formula	space group	method	result
YSiSe3	P21/c	r2SCAN shifted to the HSE06 gap	refractive index at long wavelengths 2.68; electronic permittivity 7.18; refractive index at 589 nm 2.89; birefringence at long wavelengths 0.042; birefringence at 589 nm 0.039; Abbe number 9.7
K2TlTaTe4	I-4	DFT-HSE06	calculated least direct gap 1.89 eV; calculated band gap with spin-orbit coupling 1.56 eV; calculated least direct gap with spin-orbit coupling 1.73 eV
Cs2AgCdF6	I4/mmm	DFT-r2SCAN	mean Bader basin volume (Cs) 31.9 Å³; mean Bader basin volume (Ag) 15.2 Å³; mean Bader basin volume (Cd) 13.9 Å³; mean Bader basin volume (F) 14.6 Å³
Ca2Au4Al3Sn	P-4m2	DFT-r2SCAN	calculated band gap with spin-orbit coupling 0.00 eV